Calculated properties

At the r²SCAN+rVV10 level, Tl4In4(BH4)I7 [Pm] shows a volume of 29.5 Å³/atom.
At the r2SCAN meta-GGA level, LiAg2Sb [Pmmn] shows a volume of 18.8 Å³/atom.